[r²SCAN+rVV10] Ba2BiS3 in Immm: mean atoms-in-molecules (AIM) charge on Ba = 1.48 e, mean atoms-in-molecules (AIM) charge on Bi = 0.84 e, mean atoms-in-molecules (AIM) charge on S = -1.27 e
[r²SCAN+rVV10] C4H3N3O4 in P21/c: mean atoms-in-molecules (AIM) charge on C = 1.12 e, mean atoms-in-molecules (AIM) charge on H = 0.43 e, mean atoms-in-molecules (AIM) charge on O = -0.87 e, mean atoms-in-molecules (AIM) charge on N = -0.77 e
[DFT (r2SCAN)] Ba2Pd4InGa3 in P-4m2: mean atoms-in-molecules (AIM) charge on Ba = 1.27 e, mean atoms-in-molecules (AIM) charge on Pd = -0.83 e, mean atoms-in-molecules (AIM) charge on In = 0.30 e, mean atoms-in-molecules (AIM) charge on Ga = 0.16 e
[DFT (r2SCAN)] ScPd9In2 in P4/mmm: mean atoms-in-molecules (AIM) charge on Sc = 1.67 e, mean atoms-in-molecules (AIM) charge on Pd = -0.37 e, mean atoms-in-molecules (AIM) charge on In = 0.84 e
[DFT (r2SCAN)] Mg5Pd2Au in Pbam: mean atoms-in-molecules (AIM) charge on Mg = 1.52 e, mean atoms-in-molecules (AIM) charge on Pd = -2.47 e, mean atoms-in-molecules (AIM) charge on Au = -2.68 e
[r²SCAN+rVV10] CsTlAl2Cl8 in R-3: mean atoms-in-molecules (AIM) charge on Cs = 0.89 e, mean atoms-in-molecules (AIM) charge on Tl = 0.81 e, mean atoms-in-molecules (AIM) charge on Al = 2.46 e, mean atoms-in-molecules (AIM) charge on Cl = -0.83 e
[r²SCAN+U] MnIn2PaO6 in R3: mean atoms-in-molecules (AIM) charge on Mn = 1.54 e, mean atoms-in-molecules (AIM) charge on In = 1.89 e, mean atoms-in-molecules (AIM) charge on Pa = 2.67 e, mean atoms-in-molecules (AIM) charge on O = -1.33 e
[r²SCAN+U+rVV10] NiZrBr6 in P-31m: mean atoms-in-molecules (AIM) charge on Ni = 0.97 e, mean atoms-in-molecules (AIM) charge on Zr = 2.26 e, mean atoms-in-molecules (AIM) charge on Br = -0.54 e
[DFT (r2SCAN)] LaIrGeSi2 in I4mm: mean atoms-in-molecules (AIM) charge on La = 1.58 e, mean atoms-in-molecules (AIM) charge on Ir = -2.04 e, mean atoms-in-molecules (AIM) charge on Ge = -0.51 e, mean atoms-in-molecules (AIM) charge on Si = 0.49 e
[DFT (r2SCAN)] VWCr2 in F-43m: mean atoms-in-molecules (AIM) charge on V = 0.64 e, mean atoms-in-molecules (AIM) charge on W = -0.91 e, mean atoms-in-molecules (AIM) charge on Cr = 0.14 e
[DFT (r2SCAN)] MgV4Rh5 in P4/mmm: mean atoms-in-molecules (AIM) charge on Mg = 1.56 e, mean atoms-in-molecules (AIM) charge on V = 1.13 e, mean atoms-in-molecules (AIM) charge on Rh = -1.22 e
[r²SCAN+U] Mg2FeTa2O8 in C2/c: mean atoms-in-molecules (AIM) charge on Mg = 1.76 e, mean atoms-in-molecules (AIM) charge on Fe = 1.55 e, mean atoms-in-molecules (AIM) charge on Ta = 2.97 e, mean atoms-in-molecules (AIM) charge on O = -1.38 e